At the r2SCAN meta-GGA level, Liᵢ in zinc-blende gallium(III) arsenide (+1 charge state, T_d symmetry) shows a Li–As separation averaged over 4 neighbours of the defect's lithium atom (64-site supercell, single-k-point sampling) of 2.500 Å and a net spin magnetic moment of 0 μ_B.